First-principles data

LAK on r2SCAN geometries gives an O atom (bonded to 2 In and 1 Zn; to 2 In and 1 Ga without the defect; 2.59 Å from the defect) at an O vacancy holding one H (charge -1; as H on metal; the missing O was bonded to 2 In and 1 Ga; nearest metals Zn at 1.7 Å, In at 2.0 Å, In at 2.5 Å, Zn at 3.0 Å and Ga at 3.5 Å) in amorphous InGaZnO4 (cooled at 270 K/ps) (remark: such values missed their lab check; a learned potential made the glass; it may ionize in a larger cell; metals trap two of the electrons, and in HSE06 such forms are almost never as stable as charge +1; the sign means little, as η is near 1) a ¹⁷O NMR quadrupolar coupling parameter C_Q of -2.09 MHz.